DFT results

At the r²SCAN level, the (11-2) surface of MgGe(PO4)2 [C2/m] (ending in 2 O over PO2) shows a surface energy σ of 0.67 J/m².
According to r²SCAN, a (01-12)-oriented surface of rhombohedral tricalcium tungstate (Ca$_3$WO$_6$) [R-3, No. 148] (top layer CaO$_2$, then Ca) has a surface energy σ of 1.09 J/m².
According to r2SCAN+rVV10, tetragonal CoMnS$_2$(001) surface [P-4m2, No. 115] (top layer S, then CoMn) has a surface energy σ of 0.19 J/m².
At the r2SCAN+rVV10 level, orthorhombic Sr$_2$GeSe$_2$S$_2$(100) surface [Ama2, No. 40] (top layer half a plane of Sr, then Se) shows a surface energy σ of 0.62 J/m².
At the r2SCAN+rVV10 level, the (130) surface of NiPSe3 [C2/m] (ending in 2 Se over Se) shows a surface energy σ of 0.57 J/m².
According to r²SCAN, the (010) surface of BiPO4 [P21/m] (ending in O over BiPO2) has a surface energy σ of 0.45 J/m².
At the r²SCAN level, orthorhombic RbF·H$_2$O(101) surface [Pnma, No. 62] (top layer F, then RbH$_2$) shows a surface energy σ of 0.26 J/m².
At the r²SCAN level, calcium metaborate-I(101) surface (top layer half a plane of O, then BO, O, BO, 2 Ca, BO, O, BO and 2 O) shows a surface energy σ of 0.66 J/m².